Computed values

Sr vacancy in Sr3Ta6Si4O26 (space group P-62m) was studied in r2SCAN with HSE06 band edges, where its number of unpaired electrons per defect of charge +2 equals 0.00, its number of unpaired electrons per defect of charge +1 equals 1, its number of unpaired electrons per defect of charge 0 equals 0.00 and its number of unpaired electrons per defect of charge -2 equals 0.00.
Within r²SCAN, the (001) surface of Ba2Yb(BO3)2Cl (space group P21/m) (ending in Ba over Cl, from the bulk band edges) is found to have an electron affinity of 3.61 eV.
Within r²SCAN, the (101) tetragonal Au2Nb3 surface (space group I4/mmm, tetragonal) (top layer half a layer of Au, then Nb and Au) is found to have an electron work function of 3.88 eV.
Within HSE, an Al atom occupying a Zn lattice site next to a Cl atom occupying a Se lattice site in zinc selenide is found to have a complex binding energy (Fermi level at the valence band maximum, energy cost of separating the pair) of -0.51 eV and a complex binding energy (Fermi level in the middle of the gap, energy cost of separating the pair) of -0.51 eV.
Within r²SCAN, the (0001) surface of Rh3In2S2 (space group R-3m) (ending in half a plane of In over S) is found to have a direction-averaged surface stress (tensile positive) of 0.9 N/m.
Hole self-trapping in triclinic RbZn2HP2O8 (space group P-1, triclinic) was studied in r²SCAN, where its E_trap equals 0.84 eV, its level energy relative to the VBM (E − E_VBM) equals 2.28 eV and its lattice distortion energy equals 1.44 eV.
monoclinic V4YCa3O12 (space group Pm, monoclinic) was studied in r²SCAN, where its net spin moment equals 0.00 Bohr magnetons per atom.
Within r2SCAN with HSE06 band edges, the O self-interstitial in M'-lutetium tantalate (in the growth environment that most promotes this defect) is found to have a formation energy ΔEf with the Fermi level at the center of the bandgap of 2.08 eV.
The (100) surface of TeSe5 (space group C2) (ending in 2 Se over TeSe, from the bulk band edges) was studied in r2SCAN+rVV10, where its electron affinity equals 4.30 eV.
A S-on-Zn antisite in zinc-blende ZnS was studied in HSE, where its zero-phonon line (ZPL) for hole capture at q = -1 equals 2.09 eV, its lattice reorganization energy λ (h⁺ capture, initial q = -1) equals 1.32 eV, its average phonon energy for hole capture in charge state -1 equals 12 meV, its lower limit of the Huang-Rhys parameter for hole capture at q = -1 equals 105.8, its classical barrier height Eb for nonradiative h⁺ capture at q = -1 equals 0.11 eV and its emission peak energy for radiative hole capture in charge state -1 equals 0.77 eV.
N on Se's site in PdGeSeS2 (space group C2/m) was studied in HSE, where its E(0/-1) - E_VBM equals 1.34 eV and its E_CBM - E(0/-1) equals 0.70 eV.
Within r²SCAN, a dilute O solute on N's site in rock-salt MnN (space group Fm-3m) (remark: with a chemical potential of -0.6 eV for the replaced atom) is found to have an enthalpy of solution from the pure element of -2.96 eV.
the (01-11) trigonal Ru2CaBa3O9 surface (space group P-3m1, trigonal) (top layer CaRu2O6, then O, from the bulk band edges) was studied in HSE, where its valence band maximum below the vacuum level equals 6.11 eV.
The (100) surface of CaPtSi3 (space group I4mm) (ending in CaPtSi3 over CaPtSi3) was studied in r²SCAN, where its surface energy γ equals 0.99 J m⁻².
Within HSE, a C atom occupying an O lattice site next to a Si atom occupying a Zr lattice site in monoclinic zirconia (remark: the host may rearrange around C_O–Si_Zr(+6); C_O–Si_Zr(+6) may not be converged) is found to have an E(+6/+4) - E_VBM of 1.99 eV and an E_CBM - E(+6/+4) of 3.22 eV.
the (110) tetragonal Cu2CaO4 surface (space group I41/a, tetragonal) (top layer half a layer of Ca, then O, from the bulk band edges) was studied in HSE, where its valence band maximum below the vacuum level equals 6.88 eV.